{"formula": "alpha-aluminum oxide", "case": "Hf_Al–Hf_Al complex, charge 0, spin 1, about Ci symmetry, nucleus: O with 3 Al at 1.84 to 2.11 Å and 1 Hf at 2.11 Å, 2.11 Å from the atom with the most spin, mean of 2 alike", "xc": "HSE", "remark": "the ground state is unsure", "principal ¹⁷O hyperfine value (smallest in size) [MHz]": 0.48, "principal ¹⁷O hyperfine value (middle in size) [MHz]": 0.64, "principal ¹⁷O hyperfine value (largest in size) [MHz]": -6.01, "core-polarization part of the isotropic ¹⁷O hyperfine coupling [MHz]": 1.16}
{"formula": "monoclinic hafnia", "case": "Zr_Hf–S_O complex, charge +1, spin 1/2, on the O site with 3 Hf at a mean 2.08 Å, about C1 symmetry, nucleus: O with 3 Hf at 2.08 to 2.14 Å, 2.58 Å from the atom with the most spin", "xc": "HSE", "remark": "this charge is never the stable one", "principal ¹⁷O hyperfine value (smallest in size) [MHz]": -1.31, "principal ¹⁷O hyperfine value (middle in size) [MHz]": -1.53, "principal ¹⁷O hyperfine value (largest in size) [MHz]": -14.9, "core-polarization part of the isotropic ¹⁷O hyperfine coupling [MHz]": 3.50}
{"formula": "rock-salt magnesia", "case": "Va_Mg–N_O complex, charge +1, spin 1, about Cs symmetry, nucleus: O with 6 Mg at 2.09 to 2.18 Å, 2.81 Å from the atom with the most spin, mean of 2 alike", "xc": "HSE", "principal ¹⁷O hyperfine value (smallest in size) [MHz]": 0.57, "principal ¹⁷O hyperfine value (middle in size) [MHz]": 0.76, "principal ¹⁷O hyperfine value (largest in size) [MHz]": -4.55, "core-polarization part of the isotropic ¹⁷O hyperfine coupling [MHz]": 1.18}
{"formula": "monoclinic zirconium dioxide", "case": "point defect S_O, charge -1, spin 1/2, on the O site with 3 Zr at a mean 2.09 Å, about C1 symmetry, nucleus: O with 4 Zr at 2.14 to 2.23 Å, 2.17 Å from the atom with the most spin", "xc": "HSE", "principal ¹⁷O hyperfine value (smallest in size) [MHz]": -3.19, "principal ¹⁷O hyperfine value (middle in size) [MHz]": 3.67, "principal ¹⁷O hyperfine value (largest in size) [MHz]": 5.09, "core-polarization part of the isotropic ¹⁷O hyperfine coupling [MHz]": 0.35}
{"formula": "β-gallium(III) oxide", "case": "S_O–Li_Ga complex, charge -1, spin 1/2, on the Ga site with 4 O at a mean 1.84 Å and the O site with 3 Ga at a mean 1.91 Å, about Cs symmetry, nucleus: O with 3 Ga at 1.83 to 1.95 Å, 2.96 Å from the atom with the most spin, mean of 2 alike", "xc": "HSE", "remark": "this charge is never the stable one", "principal ¹⁷O hyperfine value (smallest in size) [MHz]": -4.23, "principal ¹⁷O hyperfine value (middle in size) [MHz]": -4.55, "principal ¹⁷O hyperfine value (largest in size) [MHz]": -16.5, "core-polarization part of the isotropic ¹⁷O hyperfine coupling [MHz]": 3.03}
{"formula": "ordered Hf0.5Zr0.5O2", "sg": "Pc, No. 7", "case": "Ga_Hf–F_O complex, polar orthorhombic phase, Hf and Zr in alternate (001) planes, charge +1, spin 1/2, on the O site with 2 Hf and 1 Zr at a mean 2.11 Å, about C1 symmetry, nucleus: O with 1 Ga at 1.95 Å and 2 Zr at 2.05 to 2.20 Å, 2.76 Å from the atom with the most spin", "xc": "HSE", "remark": "a lower, rearranged state exists", "principal ¹⁷O hyperfine value (smallest in size) [MHz]": 0.54, "principal ¹⁷O hyperfine value (middle in size) [MHz]": 0.88, "principal ¹⁷O hyperfine value (largest in size) [MHz]": -13.8, "core-polarization part of the isotropic ¹⁷O hyperfine coupling [MHz]": 3.75}
{"formula": "low quartz (silicon dioxide)", "case": "Cu_i–C_O complex, charge +2, spin 1/2, about C1 symmetry, nucleus: O with 2 Si at 1.69 to 1.70 Å and 1 Cu at 1.89 Å, 3.24 Å from the atom with the most spin", "xc": "HSE", "remark": "may be spin-contaminated", "principal ¹⁷O hyperfine value (smallest in size) [MHz]": 11.9, "principal ¹⁷O hyperfine value (middle in size) [MHz]": 13.1, "principal ¹⁷O hyperfine value (largest in size) [MHz]": 27.4, "core-polarization part of the isotropic ¹⁷O hyperfine coupling [MHz]": -3.04}
{"formula": "cubic yttria", "case": "N_O–Hf_Y complex, charge -1, spin 1/2, on the Y site with 6 O at a mean 2.28 Å, about C1 symmetry, nucleus: O with 4 Y at 2.22 to 2.29 Å, 4.16 Å from the atom with the most spin", "xc": "HSE", "principal ¹⁷O hyperfine value (smallest in size) [MHz]": -12.5, "principal ¹⁷O hyperfine value (middle in size) [MHz]": -13.0, "principal ¹⁷O hyperfine value (largest in size) [MHz]": -23.1, "core-polarization part of the isotropic ¹⁷O hyperfine coupling [MHz]": 2.11}